Calculations on trigonal PbGe<sub>2</sub>C [P3m1] (at a pressure of 0.5 GPa) with r2SCAN yield a density of states within about 0.2 eV of the Fermi level of 0.463 states/eV per atom.

Calculations on tetragonal WGe<sub>2</sub> [I4/mmm] with PBEsol yield a density of states within about 0.2 eV of the Fermi level of 0.281 states/eV per atom and a mean Fermi velocity of 4.671 10⁵ m/s.

Calculations on a sheet of FeTe with PBEsol (remark: doubtful) yield a density of states within about 0.2 eV of the Fermi level of 0.442 states/eV per atom and a spin polarisation near the Fermi level of -29.56 %.

With LDA, we obtain for Rh2Cu [I4/mcm] a density of states within about 0.2 eV of the Fermi level of 1.827 states/eV per atom, a spin polarisation near the Fermi level of 5.81 % and a largest spin moment on one atom of 0.584 μB.

With WC, we obtain for trigonal Al<sub>6</sub>Cu<sub>2</sub>AgCo [P3m1] (sheared by +2.25% between the [1-100] and [11-20] axes) a density of states within about 0.2 eV of the Fermi level of 0.201 states/eV per atom.

Calculations on face-centered cubic Pd with PBEsol yield a density of states within about 0.2 eV of the Fermi level of 2.115 states/eV per atom, a mean Fermi velocity of 2.982 10⁵ m/s, a shear modulus (Hill average) of 54.04 GPa, a Young's modulus (Hill average) of 149.1 GPa, an elastic constant C11 of 247.2 GPa and an elastic constant C12 of 184.2 GPa. Experimentally, it has a shear modulus of 44.1 GPa (polycrystal, 293 K), a Young's modulus of 112 GPa (in tension), a C11 of 226 GPa (fcc, single crystal, 298 K) and a C12 of 175.2 GPa (280 K).

With PBE, we obtain for tetragonal Al<sub>2</sub>CoIr [I4/mmm] a density of states within about 0.2 eV of the Fermi level of 0.409 states/eV per atom.

Calculations on orthorhombic NbTiHf<sub>2</sub>N<sub>4</sub> [Pmmm] with LDA yield a density of states within about 0.2 eV of the Fermi level of 0.384 states/eV per atom.

Calculations on rhombohedral Zr<sub>2</sub>CN [R-3m] (+1.5% (0001) biaxial strain, out-of-plane dimension fixed) with PBE yield a density of states within about 0.2 eV of the Fermi level of 0.259 states/eV per atom and a mean Fermi velocity of 7.989 10⁵ m/s.

Calculations on a sheet of Mo<sub>3</sub>WSeTe<sub>7</sub> with PBE yield a density of states within about 0.2 eV of the Fermi level of 0.265 states/eV per atom.

With WC, we obtain for monoclinic FeRu [Cm] (remark: doubtful) a density of states within about 0.2 eV of the Fermi level of 1.431 states/eV per atom.

Calculations on tetragonal AlCu<sub>2</sub>Se<sub>2</sub> [I4/mmm] with PBE yield a density of states within about 0.2 eV of the Fermi level of 0.379 states/eV per atom.

Calculations on cubic CoRu [Pm-3m] with PBE yield a density of states within about 0.2 eV of the Fermi level of 1.754 states/eV per atom, a mean Fermi velocity of 3.174 10⁵ m/s, a spin polarisation near the Fermi level of -46.31 % and a largest spin moment on one atom of 1.393 μB.

Calculations on BiSbO2Te2 [Cmmm] with RPBE yield a density of states within about 0.2 eV of the Fermi level of 0.363 states/eV per atom.

Calculations on hexagonal Pd<sub>4</sub>GeGa [P-6m2] with PBEsol yield a density of states within about 0.2 eV of the Fermi level of 0.424 states/eV per atom.

With r2SCAN, we obtain for tetragonal CeCsO<sub>2</sub> [P4/mmm] (remark: doubtful: the run may have ended in a false, metastable or unconverged electronic or spin state) a density of states within about 0.2 eV of the Fermi level of 0.910 states/eV per atom, a mean Fermi velocity of 1.492 10⁵ m/s, a spin polarisation near the Fermi level of 74.74 % and a largest spin moment on one atom of 0.336 μB.